First-principles data

r²SCAN gives MgTiCo6C2 [P4/mmm, No. 123] (remark: doubtful: the average over energy may be far from the value at the Fermi level itself, and can even change the other way) a DOS within ~0.2 eV of EF of 0.434 states/eV per atom.